- NbLaCa$_2$O$_6$ (space group R3), external pressure of 8 GPa: DFT (PBEsol) static ε$_r$ 18.7; vs lab value: NbLaCa2O6 (P21/c) at ambient pressure: static permittivity = 23 (ceramic, at microwave frequency)
- ordered Ga$_{0.75}$Al$_{0.25}$P$_{0.25}$As$_{0.75}$ (space group Pmm2), ε_[010] = +1.5%, uniaxial: DFT (r2SCAN) static ε$_r$ 12.3
- pyrite-type cadmium peroxide: r2SCAN+D3(BJ) static ε$_r$ 9.1
- Li$_2$RbF$_3$ (space group I4/mmm): DFT (PBEsol) static ε$_r$ 8.6
- GaNaK$_2$I$_4$ (space group P2/m): DFT (r2SCAN) static ε$_r$ 11.4
- InVO4 (space group Cmcm), -0.8% uniaxial strain along [100]: DFT (PBEsol) static ε$_r$ 9.3
- Na$_3$TeF (space group Pm-3m): DFT (r2SCAN) static ε$_r$ 9.3
- Cs2MgI2Cl2 (space group I4/mmm), -2.25% uniaxial strain along [100], other dimensions held: r2SCAN+D3(BJ)-ATM static ε$_r$ 8.2
- AlAgMgCaS$_4$ (space group I-4): r2SCAN+D3(BJ) static ε$_r$ 7.0
- 21R-SiC (space group R3m), +3.6% uniaxial strain along [1-100]: DFT (PBEsol) static ε$_r$ 10.8; vs lab value: unstrained SiC (hexagonal, P63mc): static permittivity = 9.66
- ordered Mo$_{0.75}$W$_{0.25}$O$_3$ (space group P1), (001) in-plane biaxial strain of -3%: DFT (r2SCAN) static ε$_r$ 32.7
- Ge3Se4O2 (space group P1), +2.4% biaxial strain in the (010) plane, other dimensions held: DFT (r2SCAN) static ε$_r$ 10.2
- Rb2In2As2O (space group C2/m): DFT (PBEsol) (remark: doubtful) static ε$_r$ 14.4
- scandium tantalate (space group C2/c): DFT (PBEsol) static ε$_r$ 28.5
- Mg2Si2PSbAs2 (space group C2), +3% biaxial strain in the (001) plane: DFT (r2SCAN) (remark: doubtful) static ε$_r$ 11.7
- ordered K$_{0.5}$Na$_{0.5}$NbO$_3$ (space group R3m): DFT (PBEsol) (remark: doubtful: two programs disagree under PBEsol) static ε$_r$ 60.7; vs lab value: K0.5Na0.5NbO3 (alloy, Amm2): static permittivity = 420 (ceramic, at 1 kHz, hot-pressed)